the gas-phase ion-pair formation e⁻ + Pd(OH)(dmap) → Pd(OH)⁻ + dmap⁺ (rearranged) + e⁻, dmap: 1-dimethylamino-2-propoxo by ωB97M-V//ωB97X-D3(BJ) (remark: not checked against measurements) => thermochemical threshold at 0 K 6.08 eV